With r2SCAN+rVV10, we obtain for Zr5TiMo12O47Se (P1) a mass density of 4.04 g/cm^3, an E<sub>hull</sub> (compound itself excluded from the hull) of 50 meV atom⁻¹ and a cohesive energy of the solid of 6.16 eV atom⁻¹. With r²SCAN, we obtain for CaSnN2 (R-3m) a mass density of 5.94 g/cm^3, an E<sub>hull</sub> (compound itself excluded from the hull) of -85 meV atom⁻¹ and a cohesive energy of the solid of 4.33 eV atom⁻¹.